DFT results

compound; case; functional; remark; Eb (>0 bound) vs. interstitial H at 5.6 Å in a-GeO2, EF = E_VBM(Ge) [eV]; H passivation (binding) energy vs. interstitial H at 5.6 Å depth in amorphous GeO2, EF − EV = Eg/2 in Ge, positive if bound [eV]
near-interface Ge dangling bond (three O neighbours) with an extra H, GeO2 on Ge(110); 2.0 Å from interface 2 on the amorphous GeO2 side; r²SCAN; "one site in one model; a lower structure may be missing; not checked against measurements"; 1.32; 1.45